First-principles data

one-shot HSE06 on r2SCAN+rVV10 orbitals and geometries run on polar o-phase (Pca21) HfO2 (100) film with 6 layers of metal ions and vacuum on both sides, ε_biaxial = +1.5%, bare slab, polar axis ∥ [001] (remark: this method missed its lab check; it may have no barrier to the lower form; only metastable; the k-mesh can miss a band edge) finished: ionisation energy from the bulk band edge (mean of both faces) = 8.70 eV
one-shot HSE06 on r2SCAN+rVV10 orbitals and geometries run on substrate-free ZrO2 film 8 cation layers thick, cut parallel to the (100) plane of the tetragonal P42/nmc crystal, indexing cell 3.6 Å × 3.6 Å × 5.2 Å, HCl uptake of 1 per 37 Å² per side (remark: this method missed its lab check; sensitive to the arrangement of H; the k-mesh can miss a band edge) finished: ionisation energy from the bulk band edge (mean of both faces) = 8.91 eV
HSE06 on r2SCAN+rVV10 geometries run on polar o-phase (Pca21) Hf0.5Zr0.5O2 (100) film with 8 layers of metal ions and vacuum on both sides, polarization along the c axis, alternating Hf/Zr layers, bare surfaces (remark: not checked against measurements; the k-mesh can miss a band edge) finished: ionization energy at the positive polar face = 8.01 eV, VBM depth below the vacuum level of the negative polar face = 8.31 eV, electron affinity E_vac − E_C on the side with positive bound polarization charge = 3.11 eV, P− surface electron affinity = 3.41 eV, calculated band gap (counting any surface states) = 4.90 eV